{"compound": "Sc8Se6Te3S3", "space_group": "P2/m", "method": "r2SCAN+D3(BJ)", "remark": "doubtful", "mean electron effective mass [electron masses]": 0.58}